Relaxed structures from a DFT study of Mn on Ge's site at the 90° Shockley partial in Ge (Fd-3m)

They can include metastable forms and reference structures, such as a clean host or a free molecule. Learned potentials proposed many of the starting structures, and made any amorphous part.

The defect in the dipole's cell (Ge575Mn, net moment 3.5 μB), relaxed in r2SCAN:
576
Lattice="19.6782 -19.7375 0.0104 21.9969 19.7375 -0.0297 0 0 16.0607" pbc="T T T"
Ge 20.501 -16.854 0.015
Ge 22.785 -16.021 0.014
Ge 15.74 -13.552 0.008
Ge 22.692 -13.561 0.009
Ge 18.057 -12.731 0.01
Ge 24.972 -12.698 0.006
Ge 11.012 -10.287 0.01
Ge 18.023 -10.262 0.008
Ge 24.943 -10.256 0.002
Ge 20.344 -9.447 0.006
Ge 20.374 -6.983 0.007
Ge 15.732 -6.153 0.001
Ge 22.698 -6.163 0.003
Ge 29.568 -6.217 0.009
Ge 8.612 -6.144 0.008
Ge 29.593 -3.781 0.018
Ge 36.283 -3.767 -0.004
Ge 15.834 -3.684 0.002
Ge 22.805 -3.698 0.004
Ge 3.824 -2.879 0.022
Ge 18.206 -2.875 0.002
Ge 25.136 -2.878 -0.004
Ge 18.527 -0.422 0.01
Ge 1.12 0.414 0.036
Ge 20.863 0.418 -0.008
Ge 7.675 2.917 -0.004
Ge 21.166 2.871 0.003
Ge 35.532 2.854 -0.003
Ge 14.363 3.02 0.017
Ge 23.517 3.695 0.003
Ge 37.836 3.717 -0.015
Ge 16.666 3.768 0.004
Ge 30.669 6.076 0.007
Ge 16.725 6.206 0.007
Ge 23.622 6.159 0
Ge 33.01 6.949 -0.016
Ge 19.031 7.009 0
Ge 25.967 6.961 0.004
Ge 25.99 9.435 -0.001
Ge 12.157 9.46 -0.012
Ge 19.048 9.46 0.004
Ge 14.453 10.269 0.025
Ge 21.353 10.282 -0.005
Ge 28.322 10.255 0.009
Ge 21.311 12.743 -0.006
Ge 28.291 12.735 -0.005
Ge 16.702 13.529 -0.008
Ge 23.618 13.562 -0.01
Ge 23.516 16.025 -0.01
Ge 18.866 16.842 -0.009
Ge 31.88 -2.956 0.116
Ge 3.487 -0.414 0.084
Ge 7.949 0.448 0.073
Ge 30.692 3.571 0.074
Ge 14.416 12.706 0.06
Ge 13.927 0.643 0.275
Ge 32.241 -0.548 0.508
Ge 11.606 0.649 1.305
Ge 34.606 -0.576 1.747
Ge 11.046 3.002 1.842
Ge 12.197 -6.081 1.942
Ge 12.233 -3.576 1.875
Ge 24.354 0.397 1.939
Ge 8.717 7.066 1.939
Ge 17.04 -16.848 2.02
Ge 19.337 -16.016 2.023
Ge 19.231 -13.556 2.017
Ge 26.124 -13.527 1.999
Ge 14.534 -12.752 2.016
Ge 21.534 -12.736 2.014
Ge 14.518 -10.268 2.008
Ge 21.497 -10.277 2.011
Ge 28.375 -10.248 1.983
Ge 30.689 -9.492 2.004
Ge 9.842 -9.437 2.023
Ge 16.851 -9.444 2.018
Ge 23.799 -9.448 2.012
Ge 30.672 -7.073 2.012
Ge 16.881 -6.968 2.021
Ge 23.824 -6.999 2.011
Ge 9.844 -6.927 2.011
Ge 19.223 -6.161 2.016
Ge 26.131 -6.19 2.003
Ge 5.03 -3.69 2.034
Ge 19.331 -3.694 2.021
Ge 26.21 -3.745 2.004
Ge 28.514 -2.974 2.036
Ge 35.156 -2.959 2.009
Ge 21.678 -2.872 2.009
Ge 7.353 -2.828 2.043
Ge 14.677 -2.814 1.987
Ge 29.01 -0.584 1.988
Ge 21.979 -0.417 1.991
Ge 17.494 0.425 2.039
Ge 39.345 0.422 1.99
Ge 31.927 2.691 2.049
Ge 4.264 2.886 2.015
Ge 17.726 2.884 2.016
Ge 24.684 2.852 1.994
Ge 27.089 3.618 1.992
Ge 34.241 3.636 1.989
Ge 20.049 3.705 2.01
Ge 6.511 3.767 1.98
Ge 13.276 3.898 1.997
Ge 27.148 6.106 1.996
Ge 34.204 6.121 1.988
Ge 20.153 6.165 2.007
Ge 13.302 6.304 2.011
Ge 29.51 6.905 2.032
Ge 15.611 7.041 2.014
Ge 22.475 6.991 2.004
Ge 29.515 9.414 2.011
Ge 15.608 9.471 2.025
Ge 22.504 9.456 2.004
Ge 17.901 10.289 2.008
Ge 24.827 10.274 2.002
Ge 17.854 12.737 2.007
Ge 24.795 12.744 2.001
Ge 20.145 13.561 2
Ge 27.116 13.577 2.002
Ge 20.034 16.015 1.993
Ge 22.318 16.848 1.993
Ge 21.998 19.312 2.003
Ge 32.944 -6.234 2.095
Ge 15.18 -0.382 2.086
Ge 4.665 0.433 2.089
Ge 32.891 -3.797 2.164
Ge 7.08 -0.356 2.197
Mn 31.268 0.336 2.532
Ge 11.742 -0.356 3.608
Ge 35.711 0.368 3.822
Ge 11.128 -2.764 3.91
Ge 38.138 -0.427 3.936
Ge 27.741 0.314 3.903
Ge 9.891 3.853 3.863
Ge 9.874 6.277 3.923
Ge 20.51 -16.85 4.03
Ge 22.791 -16.012 4.032
Ge 15.731 -13.574 4.02
Ge 22.689 -13.559 4.023
Ge 18.05 -12.746 4.024
Ge 24.978 -12.73 4.017
Ge 11.009 -10.301 4.027
Ge 18.022 -10.277 4.021
Ge 24.938 -10.285 4.016
Ge 20.342 -9.459 4.019
Ge 27.231 -9.466 4
Ge 13.336 -9.423 4.008
Ge 20.375 -6.994 4.019
Ge 27.233 -7.038 4.013
Ge 13.351 -6.92 3.986
Ge 29.544 -6.302 4.023
Ge 22.694 -6.168 4.016
Ge 8.682 -6.057 4.029
Ge 15.713 -6.126 4.026
Ge 29.563 -3.898 4.033
Ge 22.801 -3.708 4.014
Ge 36.297 -3.744 4.028
Ge 15.788 -3.644 4.035
Ge 8.668 -3.535 4.023
Ge 3.795 -2.889 4.03
Ge 18.183 -2.86 4.029
Ge 25.122 -2.886 4.007
Ge 3.467 -0.423 4.036
Ge 25.393 -0.43 3.971
Ge 1.138 0.422 4.011
Ge 20.879 0.415 4.032
Ge 28.225 2.759 4.018
Ge 35.492 2.848 3.975
Ge 14.299 2.91 3.981
Ge 21.178 2.872 4.013
Ge 7.624 3.016 4.014
Ge 16.611 3.714 4.017
Ge 23.531 3.691 3.998
Ge 37.814 3.691 3.993
Ge 16.703 6.17 4.019
Ge 23.634 6.161 4.004
Ge 33.004 6.929 4.005
Ge 19.013 6.986 4.012
Ge 25.982 6.967 3.997
Ge 12.163 7.072 4.015
Ge 19.037 9.441 4.01
Ge 12.152 9.491 4.022
Ge 26.009 9.45 4.002
Ge 14.46 10.262 4.035
Ge 21.342 10.271 4.011
Ge 28.347 10.287 4.008
Ge 21.301 12.731 4.007
Ge 28.339 12.787 4.003
Ge 16.702 13.545 4.017
Ge 23.606 13.552 4.004
Ge 23.495 16.012 3.998
Ge 18.875 16.857 3.994
Ge 18.505 -0.406 4.087
Ge 14.037 0.447 4.064
Ge 30.691 3.499 4.065
Ge 30.666 6.031 4.059
Ge 14.43 12.689 4.061
Ge 31.761 -2.915 4.203
Ge 8.049 0.627 4.3
Ge 31.131 -0.559 4.838
Ge 10.36 0.639 5.342
Ge 28.859 -0.67 5.826
Ge 39.332 0.41 5.94
Ge 10.926 2.98 5.872
Ge 17.018 -16.86 6.034
Ge 19.321 -16.029 6.038
Ge 19.222 -13.567 6.035
Ge 26.123 -13.512 6.039
Ge 14.551 -12.739 6.027
Ge 21.527 -12.745 6.033
Ge 14.526 -10.26 6.013
Ge 21.488 -10.287 6.03
Ge 28.385 -10.26 6.002
Ge 23.791 -9.464 6.023
Ge 30.686 -9.464 6.039
Ge 9.838 -9.443 6.034
Ge 16.858 -9.445 6.025
Ge 16.889 -6.974 6.022
Ge 23.807 -7.017 6.026
Ge 30.679 -7.044 6.048
Ge 9.842 -6.938 6.034
Ge 19.229 -6.165 6.024
Ge 26.109 -6.216 6.019
Ge 12.19 -6.089 6.009
Ge 26.163 -3.783 6.024
Ge 5.012 -3.712 6.026
Ge 19.341 -3.702 6.024
Ge 12.219 -3.586 5.985
Ge 28.46 -3.049 6.019
Ge 21.687 -2.874 6.021
Ge 35.155 -2.909 6.03
Ge 7.315 -2.823 6.019
Ge 21.997 -0.42 6.028
Ge 34.861 -0.441 5.96
Ge 24.337 0.413 5.996
Ge 4.27 2.899 6.028
Ge 17.713 2.877 6.028
Ge 24.66 2.866 6.013
Ge 13.237 3.743 5.998
Ge 20.046 3.697 6.017
Ge 27.045 3.657 5.992
Ge 34.31 3.665 6.023
Ge 6.522 3.79 6.043
Ge 27.129 6.134 6.011
Ge 34.23 6.141 6.01
Ge 13.271 6.189 6.006
Ge 20.151 6.162 6.018
Ge 29.483 6.941 6.029
Ge 8.734 7.045 5.958
Ge 15.576 6.996 6.025
Ge 22.477 6.98 6.012
Ge 15.591 9.439 6.038
Ge 22.503 9.445 6.014
Ge 29.504 9.436 6.02
Ge 17.893 10.256 6.016
Ge 24.827 10.259 6.011
Ge 17.858 12.703 6.009
Ge 24.789 12.729 6.008
Ge 20.142 13.559 6.011
Ge 27.108 13.558 6.008
Ge 20.041 16.02 6.004
Ge 22.328 16.851 6.006
Ge 22.023 19.32 5.981
Ge 32.973 -6.252 6.084
Ge 32.934 -3.828 6.125
Ge 14.631 -2.813 6.067
Ge 6.801 -0.385 6.128
Ge 4.498 0.43 6.067
Ge 17.324 0.431 6.095
Ge 31.995 2.78 6.131
Ge 14.898 -0.345 6.203
Ge 32.588 0.367 6.51
Ge 10.227 -0.389 7.622
Ge 10.849 -2.802 7.917
Ge 27.899 0.339 7.883
Ge 36.025 0.377 7.93
Ge 9.893 3.839 7.912
Ge 20.506 -16.854 8.045
Ge 22.788 -16.019 8.044
Ge 15.733 -13.563 8.04
Ge 22.695 -13.56 8.04
Ge 18.051 -12.737 8.043
Ge 24.975 -12.695 8.038
Ge 11.007 -10.298 8.044
Ge 18.019 -10.268 8.039
Ge 24.947 -10.252 8.034
Ge 13.342 -9.453 8.022
Ge 20.34 -9.45 8.037
Ge 27.249 -9.435 8.009
Ge 13.375 -6.964 8
Ge 20.37 -6.986 8.039
Ge 27.267 -6.995 8.025
Ge 15.728 -6.157 8.032
Ge 22.693 -6.164 8.034
Ge 8.61 -6.144 8.038
Ge 36.312 -3.79 8.009
Ge 8.524 -3.667 8.028
Ge 15.832 -3.686 8.033
Ge 22.797 -3.701 8.037
Ge 3.824 -2.88 8.049
Ge 18.204 -2.876 8.032
Ge 25.125 -2.881 8.028
Ge 18.528 -0.422 8.039
Ge 25.493 -0.432 7.97
Ge 38.331 -0.432 7.989
Ge 20.865 0.417 8.016
Ge 28.21 2.805 7.987
Ge 35.523 2.819 8.029
Ge 7.675 2.916 8.026
Ge 21.166 2.871 8.029
Ge 14.365 3.02 8.046
Ge 23.518 3.695 8.021
Ge 37.825 3.707 8.025
Ge 16.668 3.768 8.032
Ge 30.649 6.083 8.037
Ge 16.726 6.206 8.034
Ge 23.621 6.159 8.025
Ge 9.867 6.261 7.966
Ge 32.998 6.933 8.015
Ge 12.168 7.034 8.009
Ge 19.033 7.009 8.027
Ge 25.966 6.96 8.022
Ge 25.989 9.434 8.024
Ge 12.16 9.455 8.017
Ge 19.048 9.46 8.028
Ge 14.459 10.258 8.049
Ge 21.354 10.281 8.022
Ge 28.321 10.253 8.031
Ge 21.311 12.741 8.019
Ge 28.289 12.734 8.022
Ge 16.717 13.512 8.014
Ge 23.619 13.56 8.018
Ge 23.515 16.023 8.015
Ge 18.887 16.837 8.015
Ge 29.576 -6.196 8.05
Ge 29.609 -3.751 8.059
Ge 3.49 -0.415 8.11
Ge 1.125 0.414 8.059
Ge 7.947 0.447 8.104
Ge 30.625 3.581 8.054
Ge 14.429 12.692 8.08
Ge 31.918 -2.975 8.179
Ge 13.929 0.643 8.305
Ge 32.499 -0.644 8.763
Ge 11.607 0.649 9.334
Ge 34.803 -0.631 9.783
Ge 12.232 -3.576 9.905
Ge 11.047 3.001 9.872
Ge 17.048 -16.851 10.049
Ge 19.234 -13.556 10.047
Ge 26.125 -13.529 10.029
Ge 14.503 -12.795 10.046
Ge 21.537 -12.732 10.044
Ge 14.499 -10.297 10.039
Ge 21.501 -10.273 10.041
Ge 28.377 -10.252 10.013
Ge 16.837 -9.462 10.048
Ge 30.692 -9.5 10.033
Ge 23.804 -9.44 10.042
Ge 30.681 -7.082 10.039
Ge 23.83 -6.987 10.041
Ge 9.842 -6.926 10.041
Ge 19.215 -6.169 10.047
Ge 26.14 -6.172 10.033
Ge 12.196 -6.081 9.972
Ge 26.228 -3.718 10.036
Ge 35.219 -3.024 10.044
Ge 21.669 -2.874 10.041
Ge 14.677 -2.813 10.018
Ge 28.787 -0.457 9.998
Ge 21.962 -0.417 10.028
Ge 24.329 0.405 9.979
Ge 39.371 0.421 10.015
Ge 4.265 2.885 10.045
Ge 17.729 2.885 10.046
Ge 24.665 2.859 10.026
Ge 34.171 3.527 10.025
Ge 27.061 3.64 10.021
Ge 20.053 3.705 10.041
Ge 6.511 3.765 10.011
Ge 13.277 3.896 10.027
Ge 27.134 6.123 10.028
Ge 34.158 6.052 10.019
Ge 20.154 6.166 10.037
Ge 13.304 6.301 10.04
Ge 15.613 7.036 10.043
Ge 22.477 6.989 10.034
Ge 8.718 7.064 9.969
Ge 29.508 9.426 10.04
Ge 22.503 9.455 10.034
Ge 17.906 10.283 10.038
Ge 24.827 10.27 10.032
Ge 17.862 12.728 10.036
Ge 24.793 12.741 10.031
Ge 20.151 13.556 10.031
Ge 27.114 13.576 10.031
Ge 20.044 16.008 10.022
Ge 22.326 16.845 10.023
Ge 22.016 19.31 10.031
Ge 19.342 -16.015 10.053
Ge 9.838 -9.435 10.052
Ge 16.871 -6.981 10.052
Ge 32.969 -6.284 10.127
Ge 5.027 -3.691 10.064
Ge 19.322 -3.699 10.052
Ge 28.541 -2.92 10.071
Ge 7.35 -2.828 10.073
Ge 15.183 -0.382 10.116
Ge 4.661 0.431 10.12
Ge 17.498 0.426 10.07
Ge 31.705 2.763 10.132
Ge 29.494 6.923 10.06
Ge 15.613 9.465 10.053
Ge 32.951 -3.862 10.18
Ge 7.077 -0.357 10.228
Ge 31.075 0.357 10.436
Ge 11.743 -0.356 11.638
Ge 11.128 -2.763 11.94
Ge 35.788 0.361 11.862
Ge 9.891 3.851 11.893
Ge 15.729 -13.578 12.048
Ge 24.978 -12.731 12.047
Ge 18.02 -10.28 12.05
Ge 24.937 -10.286 12.045
Ge 20.341 -9.459 12.048
Ge 27.23 -9.47 12.027
Ge 13.334 -9.426 12.037
Ge 20.374 -6.995 12.048
Ge 27.229 -7.042 12.039
Ge 13.349 -6.921 12.015
Ge 29.54 -6.313 12.041
Ge 22.692 -6.166 12.046
Ge 22.797 -3.706 12.043
Ge 25.119 -2.885 12.038
Ge 25.353 -0.427 12.022
Ge 38.186 -0.432 11.968
Ge 27.671 0.372 11.99
Ge 35.493 2.831 12.005
Ge 14.3 2.91 12.012
Ge 21.178 2.873 12.049
Ge 7.623 3.014 12.045
Ge 16.613 3.715 12.049
Ge 23.531 3.693 12.041
Ge 37.813 3.69 12.015
Ge 23.632 6.163 12.04
Ge 9.875 6.274 11.952
Ge 33 6.928 12.036
Ge 19.014 6.986 12.044
Ge 25.979 6.968 12.039
Ge 12.164 7.066 12.044
Ge 19.037 9.441 12.045
Ge 12.155 9.484 12.05
Ge 26.007 9.452 12.037
Ge 21.343 10.27 12.043
Ge 28.343 10.292 12.042
Ge 21.302 12.73 12.042
Ge 28.336 12.79 12.034
Ge 23.607 13.55 12.037
Ge 23.494 16.01 12.033
Ge 18.895 16.849 12.031
Ge 20.513 -16.851 12.061
Ge 22.793 -16.013 12.061
Ge 22.69 -13.56 12.052
Ge 18.048 -12.748 12.051
Ge 11.006 -10.3 12.054
Ge 8.68 -6.054 12.059
Ge 15.711 -6.128 12.056
Ge 29.56 -3.909 12.054
Ge 36.327 -3.771 12.078
Ge 15.787 -3.645 12.065
Ge 8.666 -3.533 12.053
Ge 3.794 -2.89 12.063
Ge 18.18 -2.86 12.061
Ge 3.465 -0.425 12.072
Ge 18.504 -0.406 12.121
Ge 1.135 0.42 12.05
Ge 14.037 0.448 12.095
Ge 20.878 0.417 12.073
Ge 28.173 2.807 12.069
Ge 30.645 6.085 12.101
Ge 16.704 6.17 12.052
Ge 14.468 10.244 12.07
Ge 14.447 12.666 12.102
Ge 16.717 13.524 12.057
Ge 31.79 -3.012 12.192
Ge 30.613 3.584 12.166
Ge 8.047 0.625 12.331
Ge 31.213 -0.661 12.706
Ge 10.359 0.638 13.372
Ge 28.922 -0.653 13.805
Ge 10.925 2.98 13.902
Ge 14.528 -10.256 14.042
Ge 28.383 -10.263 14.03
Ge 26.116 -6.208 14.046
Ge 12.19 -6.087 14.038
Ge 26.175 -3.771 14.049
Ge 12.219 -3.585 14.015
Ge 28.478 -3.034 14.036
Ge 34.906 -0.442 13.972
Ge 39.322 0.41 13.996
Ge 13.236 3.742 14.029
Ge 34.318 3.675 14.044
Ge 13.27 6.189 14.039
Ge 34.235 6.15 14.039
Ge 8.733 7.043 13.986
Ge 22.476 6.981 14.048
Ge 22.503 9.446 14.048
Ge 24.826 10.26 14.046
Ge 24.789 12.73 14.042
Ge 20.141 13.559 14.049
Ge 27.107 13.558 14.042
Ge 20.041 16.02 14.048
Ge 22.328 16.851 14.044
Ge 22.016 19.319 14.025
Ge 17.02 -16.858 14.059
Ge 19.323 -16.028 14.064
Ge 19.223 -13.566 14.063
Ge 26.123 -13.513 14.069
Ge 14.556 -12.734 14.054
Ge 21.528 -12.744 14.061
Ge 21.49 -10.284 14.059
Ge 23.793 -9.46 14.051
Ge 30.686 -9.47 14.064
Ge 9.839 -9.439 14.063
Ge 16.86 -9.442 14.054
Ge 30.677 -7.051 14.069
Ge 16.89 -6.972 14.052
Ge 23.812 -7.011 14.054
Ge 9.842 -6.935 14.062
Ge 32.973 -6.264 14.11
Ge 19.231 -6.164 14.054
Ge 5.012 -3.712 14.06
Ge 19.341 -3.701 14.054
Ge 21.688 -2.872 14.054
Ge 35.15 -2.914 14.054
Ge 7.315 -2.823 14.05
Ge 14.631 -2.812 14.098
Ge 22.001 -0.419 14.072
Ge 4.496 0.429 14.101
Ge 17.322 0.432 14.128
Ge 24.343 0.414 14.063
Ge 31.994 2.815 14.144
Ge 4.27 2.898 14.059
Ge 17.712 2.877 14.06
Ge 24.661 2.868 14.06
Ge 20.045 3.698 14.052
Ge 27.045 3.66 14.077
Ge 6.522 3.789 14.073
Ge 27.128 6.137 14.059
Ge 20.15 6.162 14.052
Ge 15.577 6.994 14.061
Ge 29.478 6.959 14.084
Ge 15.592 9.437 14.079
Ge 29.501 9.448 14.058
Ge 17.894 10.255 14.055
Ge 17.859 12.701 14.057
Ge 32.931 -3.843 14.16
Ge 6.8 -0.385 14.161
Ge 14.896 -0.344 14.234
Ge 32.627 0.4 14.341
Ge 10.228 -0.39 15.652
Ge 10.85 -2.802 15.947
Ge 9.892 3.841 15.943
Ge 27.244 -9.442 16.037
Ge 13.378 -6.959 16.029
Ge 25.564 -0.436 16.007
Ge 38.279 -0.429 16.037
Ge 28.024 0.289 15.964
Ge 35.957 0.394 16.002
Ge 28.272 2.773 16.038
Ge 9.867 6.263 15.997
Ge 12.166 7.038 16.041
Ge 13.348 -9.445 16.052
Ge 27.259 -7.004 16.052
Ge 8.526 -3.668 16.059
